Computed values

O on Te's site beside O on Te's site in the same plane in free-standing monolayer 2H-MoTe2 by dielectric-dependent range-separated hybrid r2SCAN (remark: such values missed their lab check) => (-1/0) charge transition level above the VBM 1.64 eV, (-1/0) charge transition level below the CBM 0.27 eV, defect level ε(0/-1) with respect to the vacuum level -3.76 eV
alpha-quartz silica, S on the O site complexed with Sn on the Si site, N↑ − N↓ equivalent to 0 μB at q = 0 and 1 μB at q = -1 by hybrid DFT (HSE06) => (-1/0) charge transition level above the VBM 6.13 eV, (-1/0) charge transition level below the CBM 1.69 eV
gallium nitride, P on the N site complexed with a Ga vacancy defect, N↑ − N↓ equivalent to 1 μB at q = -2 and 0 μB at q = -3 by DFT (r2SCAN) (remark: the same atoms are lower as another defect; one charge would lose its carrier to a band; this method missed its lab check) => (-3/-2) charge transition level above the VBM 2.44 eV, (-3/-2) charge transition level below the CBM -0.07 eV
aluminum nitride, Mg on the Al site complexed with Y on the Al site, most stable geometry for each charge state by DD-r2SCAN (remark: not checked against measurements) => (0/+1) charge transition level above the VBM 0.58 eV, d(E_T − E_V)/dp, +1/0 level -3 meV/GPa, pressure derivative of the (+1/0) level depth below the conduction-band minimum 47 meV/GPa
t-hafnium oxide, vanadium on the Hf site by r2SCAN with HSE06 band edges (remark: less sure for a partly filled d or f shell; a charge may not be stable; the host's gap may be too narrow; this method missed its lab check) => (0/+1) charge transition level above the VBM 2.86 eV, (0/+1) charge transition level below the CBM 3.51 eV, (-1/0) charge transition level above the VBM 3.00 eV, (-1/0) charge transition level below the CBM 3.36 eV
baddeleyite (zirconia), Ir on the Zr site, N↑ − N↓ equivalent to 2 μB at q = +1 and 1 μB at q = 0 by DD-r2SCAN (remark: the spin is unsure) => (0/+1) charge transition level above the VBM 2.08 eV, (0/+1) charge transition level below the CBM 3.93 eV
α-Al2O3 (space group R-3c), Te on O's site, net spin 0 μB at charge +2 and 1 μB at charge +1 by DFT (r2SCAN) (remark: this method missed its lab check) => (+1/+2) charge transition level above the VBM 2.68 eV, (+1/+2) charge transition level below the CBM 4.47 eV
Si_S in free-standing monolayer GaS by dielectric-dependent range-separated hybrid r2SCAN (remark: the defect holds the carrier little better than the perfect sheet does; such values missed their lab check) => (+1/+2) charge transition level above the VBM 0.10 eV, (+1/+2) charge transition level below the CBM 4.20 eV, defect level ε(+2/+1) with respect to the vacuum level -7.24 eV
2H-molybdenum diselenide, Cu on the Mo site by r2SCAN+rVV10 with HSE06 band edges (remark: less sure for a partly filled d or f shell; this method missed its lab check) => (-1/0) charge transition level above the VBM 0.53 eV, (-1/0) charge transition level below the CBM 0.86 eV, (-2/-1) charge transition level above the VBM 1.05 eV, (-2/-1) charge transition level below the CBM 0.34 eV
hafnium silicate (space group I41/amd), P on the Si site complexed with P on the Si site, most stable geometry for each charge state by DFT (r2SCAN) (remark: the pair may not be bound; not checked against measurements) => (-2/0) charge transition level above the VBM 5.13 eV, d(E_T − E_V)/dp, 0/-2 level 19 meV/GPa, pressure derivative of the (0/-2) level depth below the conduction-band minimum 6 meV/GPa
AlInP2 (space group P-4m2), Cu on the Al site by G₀W₀@r2SCAN + r2SCAN relaxation energies (remark: less sure for a partly filled d or f shell; not converged with the cell's size; not checked against measurements) => (-2/-1) charge transition level above the VBM 1.22 eV
gallium phosphide, Ru on the Ga site, most stable geometry for each charge state by hybrid DFT (HSE06) (remark: the spin is unsure; not checked against measurements) => (-1/0) charge transition level above the VBM 1.37 eV, d(E_T − E_V)/dp, 0/-1 level 5 meV/GPa, pressure derivative of the (0/-1) level depth below the conduction-band minimum -26 meV/GPa
ordered inverse spinel zinc orthostannate (space group P4122), Ir on the Zn site, site 4a, first coordination shell 6 × O, average site–O distance 2.13 Å by r2SCAN with HSE06 band edges (remark: spin-orbit coupling matters here, and is left out; less sure for a partly filled d or f shell; the host's gap may be too narrow) => (+1/+2) charge transition level above the VBM 1.50 eV, (+1/+2) charge transition level below the CBM 1.77 eV
rhombohedral perovskite lanthanum aluminate, Co on the Al site, N↑ − N↓ equivalent to 3 μB at q = -1 and 2 μB at q = -2 by DFT (r2SCAN) (remark: this method missed its lab check) => (-2/-1) charge transition level above the VBM 3.96 eV, (-2/-1) charge transition level below the CBM 0.43 eV
Mg on S's site in free-standing monolayer 2H-WS2 by r2SCAN+rVV10 (remark: such values missed their lab check) => (-1/0) charge transition level above the VBM 1.77 eV, (-1/0) charge transition level below the CBM 0.20 eV, defect level ε(0/-1) with respect to the vacuum level -4.18 eV
Co interstitial in a-GeO2, cell average, taking the minimum-energy configuration from each cell by PBEsol on r2SCAN geometries (remark: not checked against measurements; a learned potential made the glass) => (+1/+2) charge transition level above the VBM 1.80 eV, (0/+1) charge transition level above the VBM 1.99 eV
Al8As7Sb (space group F-43m), Nb on the Al site, site 16e of an ordered alloy, 4 As neighbours, ⟨d⟩ = 2.48 Å by DD-RSH-CAM (remark: less sure for a partly filled d or f shell) => (0/+1) charge transition level above the VBM 0.35 eV, (0/+1) charge transition level below the CBM 1.43 eV
Si on Se's site in free-standing monolayer 1T-ZrSe2 by r2SCAN+rVV10 (remark: one charge is never the lowest in HSE06 (negative U); such values missed their lab check) => (-2/-1) charge transition level above the VBM 0.84 eV, (-2/-1) charge transition level below the CBM 0.00 eV, defect level ε(-1/-2) with respect to the vacuum level -5.15 eV
Ge4SSe3 (space group P-1), Sb on the Se site, atomically ordered alloy, substitution at the 2i Wyckoff site, 3 neighbouring Ge atoms, average site–Ge distance 2.57 Å by DD-RSH-CAM (remark: may be too deep; this method missed its lab check) => (-1/0) charge transition level above the VBM 0.38 eV, (-1/0) charge transition level below the CBM 1.03 eV
Al7N8Sc (space group Cm), Ag on the Al site, ordered alloy, Wyckoff position 2a, coordinated by 4 N at an average distance of 1.91 Å by hybrid DFT (HSE06) (remark: less sure for a partly filled d or f shell; a charge may not be stable; the carriers may be the host's own; the host's gap may be too narrow) => (+3/+4) charge transition level above the VBM 0.30 eV, (+3/+4) charge transition level below the CBM 5.05 eV
stibnite Sb2S3 (space group Pnma), interstitial Mg by DD-RSH-CAM (remark: a lower state may be missing; this method missed its lab check) => (0/+2) charge transition level above the VBM 1.32 eV, (0/+2) charge transition level below the CBM 0.49 eV
Ga-on-B substitutional defect paired with a neighbouring H adatom in unsupported monolayer h-BN by rev-vdW-DF2 (remark: such values missed their lab check) => (0/+1) charge transition level above the VBM 0.28 eV, defect level ε(+1/0) with respect to the vacuum level -5.69 eV, (-1/0) charge transition level above the VBM 1.82 eV, defect level ε(0/-1) with respect to the vacuum level -4.15 eV
germanium, vacancy complexed with the H interstitial, most stable geometry for each charge state by DD-r2SCAN (remark: the spin is unsure) => (-2/-1) charge transition level above the VBM 0.42 eV, d(E_T − E_V)/dp, -1/-2 level -2 meV/GPa, pressure derivative of the (-1/-2) level depth below the conduction-band minimum 50 meV/GPa
sphalerite (zinc sulfide), Zr on the Zn site by r2SCAN with HSE06 band edges (remark: less sure for a partly filled d or f shell; the host's gap may be too narrow) => (+1/+2) charge transition level above the VBM 1.76 eV, (+1/+2) charge transition level below the CBM 1.62 eV, (0/+1) charge transition level above the VBM 2.65 eV, (0/+1) charge transition level below the CBM 0.73 eV
F on As's site in free-standing monolayer arsenene (buckled honeycomb) by rev-vdW-DF2 (remark: the same atoms are lower as another defect; such values missed their lab check) => (-1/0) charge transition level above the VBM 1.46 eV, (-1/0) charge transition level below the CBM 0.10 eV, defect level ε(0/-1) with respect to the vacuum level -4.03 eV
β-Si3N4 (space group P63/m), Ti on Si's site next to interstitial H, net spin 1 μB at charge -2 and 0 μB at charge -3, in a metastable form at charge -2 by DD-r2SCAN (remark: the pair isn't bound at some charges) => (-3/-2) charge transition level above the VBM 6.06 eV, (-3/-2) charge transition level below the CBM 0.89 eV
C (space group Fd-3m), interstitial Zn by r2SCAN with HSE06 band edges (remark: a lower state may be missing; not converged with the cell's size; a charge may not be stable; the host's gap may be too narrow) => (-2/-1) charge transition level above the VBM 5.01 eV, (-2/-1) charge transition level below the CBM 0.29 eV
quartz-type germanium dioxide, Li on the Ge site by hybrid DFT (HSE06) (remark: the host's gap may be too narrow) => (+1/+2) charge transition level above the VBM 2.22 eV, (+1/+2) charge transition level below the CBM 3.36 eV, (-2/-1) charge transition level above the VBM 3.89 eV, (-2/-1) charge transition level below the CBM 1.69 eV, (-3/-2) charge transition level above the VBM 4.70 eV, (-3/-2) charge transition level below the CBM 0.89 eV
anatase titanium dioxide (space group I41/amd), Gd on the Ti site by DD-RSH-CAM (remark: a charge may not be stable; this method missed its lab check; 4f levels left out) => (+1/+2) charge transition level above the VBM 1.46 eV, (+1/+2) charge transition level below the CBM 3.20 eV, (0/+1) charge transition level above the VBM 1.62 eV, (0/+1) charge transition level below the CBM 3.04 eV
HZO (space group Pc), Ta on the Hf site complexed with the H interstitial, spin state with total moment 1 μB for defect charge -1 and 0 μB for defect charge -2, metastable form of the defect at charge -2 by HISS (remark: this method missed its lab check) => (-2/-1) charge transition level above the VBM 6.01 eV, (-2/-1) charge transition level below the CBM 0.49 eV
IGZO (space group P2/m), interstitial O complexed with interstitial O, cation-ordered structure, total magnetic moment 0 μB for q = +2 and 1 μB for q = +1, metastable configuration at q = +2 by DFT (r2SCAN) (remark: a lower electronic state was found; one charge is never the lowest (negative U); the pair isn't bound at some charges; one charge would lose its carrier to a band; this method missed its lab check) => (+1/+2) charge transition level above the VBM -0.54 eV, (+1/+2) charge transition level below the CBM 2.33 eV
cubic scandium oxide (space group Ia-3), N on the O site complexed with Zr on the Sc site, most stable geometry for each charge state by DD-r2SCAN (remark: not checked against measurements) => (0/+1) charge transition level above the VBM 2.27 eV, d(E_T − E_V)/dp, +1/0 level -4 meV/GPa, pressure derivative of the (+1/0) level depth below the conduction-band minimum 12 meV/GPa